SiO2(101) (α-cristobalite, 4.9 single silanols/nm²), band of the Si-O stretch of OH bonded to Hf and Si (one mode per cell) at the reacting site before the step O-HfCl3* + N2H4 → O-HfCl2(NHNH2)* + HCl (earlier: HfCl4 binds at O-H and loses Cl as HCl), slab model with a cell area of 1.6 nm² by r2SCAN+rVV10 (remark: such values missed their lab check in r2SCAN+rVV10; less sure, as it couples to atoms that were held) → harmonic wavenumber 829 cm⁻¹, harmonic wavenumber after deuteration (H → D) 809 cm⁻¹